{"formula": "Hg3SSe2", "sg": "Cmc21", "case": "(100) surface, 19.2 Å film", "xc": "N12-SX", "IP [eV]": 5.60}
{"formula": "Cd1 P2", "sg": "Pna2₁", "case": "nickel atom occupying a phosphorus lattice site (site 2 of 2), 1 in 16", "xc": "TM", "remark": "doubtful", "total magnetization of the cell [μB]": 0.332, "maximum local spin moment [μB]": 0.122}
{"formula": "Ag8 Cu1", "case": "(100)-oriented slab, about 9 Å thick ({731} on the underlying cubic axes), with Zn for the outermost Ag", "xc": "GGA-PBEsol", "work function Φ [eV]": 4.24}
{"formula": "Ru1 W8", "sg": "I4/mmm", "xc": "PET-MAD-S 1.6 (machine-learned potential)", "remark": "without LO-TO splitting", "highest phonon wavenumber at q = 0 (without LO–TO splitting) [cm⁻¹]": 225}